Calculated properties

r2SCAN+SOC predicts that the (100) surface of LaYBC2 (space group I4mm) (5.6 Å film) (remark: doubtful: the cell's symmetry or starting geometry may have kept it from a lower structure) has an electron work function of 3.71 eV.
rVV10 gives a (001)-oriented film of Ta$_{2}$Rh$_{2}$In (slab thickness of about 8 Å, surface indexed in the ordered cell) an electron work function of 4.84 eV.
PBEsol predicts that Mn$_{5}$Fe$_{2}$Ni$_{3}$ (101) (space group P4/mmm) (film thickness 11.2 Å) has an electron work function of 4.05 eV.
optB88-vdW gives Ni$_{2}$CuAl$_{4}$ (11$\bar{2}$0) (space group R$\bar{3}$m) (film thickness 4.1 Å) an electron work function of 4.52 eV.